Simulation summary

According to a mean-field microkinetic model on optB88-vdW//rev-vdW-DF2 (worse than guessing on published processes), Mo thermal ALD on Mo(110) with MoCl5 as the precursor and Al(CH3)3 as the co-reactant (doses: 10 Pa for 2 s then 100 Pa for 10 s, with 5 s purges) (remark: this model missed its lab check; saturation is unsure, as dense layers rebuild the surface; no growth of Mo, with solid C favoured; that may be false, as this functional puts deposition too far uphill) has a net Mo loading per cycle at T = 100 °C of 0.00 atoms/nm², a net Mo loading per cycle at T = 200 °C of 0.00 atoms/nm², a net Mo loading per cycle at T = 300 °C of 0.00 atoms/nm² and a net Mo loading per cycle at T = 400 °C of 0.00 atoms/nm². According to a mean-field microkinetic model on optB88-vdW//rev-vdW-DF2 (worse than guessing on published processes), thermal ALD, film: MoSi2, starting surface: tetragonal MoSi2(112), Si-terminated, pulse sequence: MoF5, Si2H6 (doses: 10 Pa for 2 s then 100 Pa for 10 s, with 5 s purges) (remark: this model missed its lab check; growth from the precursor alone may be false; saturation is unsure, as dense layers rebuild the surface; unlimited, CVD-like growth from an endless supply of gas; the amount may depend on the film's assumed reach) has a net Mo loading per cycle at T = 300 °C of 7.1 atoms/nm² and a net Si loading per cycle at T = 300 °C of 14 atoms/nm². According to a mean-field microkinetic model on rev-vdW-DF2 (worse than guessing on published processes), thermal ABC-type ALD of Mo3Si (A = MoCl4, B = Si2Cl6, C = H2) on Si-terminated Mo3Si(110) (doses: 10 Pa for 2 s then 100 Pa for 10 s then 100 Pa for 10 s, with 5 s purges) (remark: this model missed its lab check; no growth of Mo3Si; that may be false, as this functional puts deposition too far uphill) has a net Mo loading per cycle at T = 100 °C of 0.037 atoms/nm² and a net Si loading per cycle at T = 100 °C of 0.012 atoms/nm².